Computed values

Task: estimate the TASK on r2SCAN geometries result for B-substituted Si3Ge (P-4m2, 1.56% of Ge atoms replaced, dopant density 1.9×10²⁰ cm⁻³) (long-range-ordered alloy, regularly spaced neutral dopants, constrained to the pristine r2SCAN cell, no SO coupling) (remark: the same calculation in HSE06 missed its lab check).
Answer: optical effective mass of the holes 0.289 m_e and unscreened plasma energy 0.949 eV

Q: What does r²SCAN give for wurtzite-structure AlN containing 4.17 at.% zinc and 4.17 at.% zirconium relative to total cations (stress-free, Al44Zn2Zr2N48 SQS supercell, one configuration, monodomain) (remark: not checked against measurements)?
A: The piezoelectric constant e33 is 1.60 C/m², the piezoelectric constant e31 is -0.59 C/m², the piezoelectric constant e15 is -0.31 C/m² and the piezoelectric constant e31,f of a clamped film is -1.10 C/m².